DFT results

Within PBE0-D3(BJ)//ωB97X-D3(BJ), gaseous Nb(NMe2)3 (name: tris(dimethylamido)niobium) (remark: not checked against measurements) is found to have an ionisation energy (vertical) of 5.84 eV and an adiabatic IP of 5.06 eV.

Within ωB97X-D3(BJ), gaseous Mo(cod)(CO)3⁻ (doublet, anion of: tricarbonyl(1,5-cyclooctadiene)molybdenum) is found to have a Hirshfeld spin population per carbonyl ligand (minimum value) of -0.03 and a maximum Hirshfeld spin population on a single CO ligand of 0.19.